Simulation summary

According to MACE-MPA-0 (machine-learned potential), cubic perovskite barium germanate [Pm$\bar{3}$m] has a mean atomic volume of 12.6 Å³ per atom. At the PET-OMat-S (machine-learned potential) level, RuRhCoNi [Pc] (2 + 2 superlattice) shows a mean atomic volume of 12.6 Å³ per atom.